| crystal | space group | system | functional | result |
|---|---|---|---|---|
| V3As2O8 | P-1 | - | PBE+U | largest spin moment on one atom 2.670 μB |
| ordered Cs0.5Rb0.5GeCl3 | Pm | under uniaxial strain of +1.6% in the [100] direction | revPBE+D3(BJ) | electron effective mass 1.48 m_e |